Computed values

formula, symmetry, method, remark, ΔH_mix relative to Cu3SbS4 (Pmn21) and Li3SbS4 (Pmn21) [meV per atom]
Li5CuSb2S8, P1, r²SCAN, doubtful: it includes the strain energy of another functional's geometry, 1.852
Li2CuSbS4, Pc, r²SCAN, doubtful: it includes the strain energy of another functional's geometry, 1.379
LiCu2SbS4, Pc, GGA-PBEsol, -, 4.086